GAM gives trigonal In2AlN2As in P3m1, no. 156 (under biaxial strain of -2% in the (0001) plane) a mean in-plane normal stress in the tension-positive convention of -3.399 GPa. r2SCAN meta-GGA predicts that tetragonal V7Rh in I4/mmm, no. 139 (under biaxial strain of -3% in the (001) plane) has a mean in-plane normal stress in the tension-positive convention of -11.98 GPa. r2SCAN meta-GGA predicts that tetragonal Lu4CuIn3 in P4/mmm, no. 123 (+2.4% biaxial strain in (001), no Poisson relaxation) has a mean in-plane normal stress in the tension-positive convention of 3.148 GPa. DFT (PBEsol) gives tetragonal AgNi2VS4 in P-42m, no. 111 (+2% biaxial strain in (001), no Poisson relaxation) a mean in-plane normal stress in the tension-positive convention of 2.227 GPa. r2SCAN meta-GGA predicts that orthorhombic BaNiO2 in Cmcm, no. 63 (under biaxial strain of +2.4% in the (100) plane) has a mean in-plane normal stress in the tension-positive convention of 4.130 GPa. r2SCAN meta-GGA gives hexagonal Ca3Au2AgTl3 in P-62m, no. 189 (under biaxial strain of +3% in the (0001) plane) a mean in-plane normal stress in the tension-positive convention of 2.287 GPa. HSE06 hybrid DFT gives FeCo2Ni2 in R3m (-0.75% biaxial strain in the (0001) plane) (remark: doubtful) a mean in-plane normal stress in the tension-positive convention of -3.576 GPa. DFT (PBEsol) gives orthorhombic MnPt2Al in Cmmm, no. 65 (+3% biaxial strain in (010), no Poisson relaxation) (remark: not the ground state) a mean in-plane normal stress in the tension-positive convention of 10.65 GPa.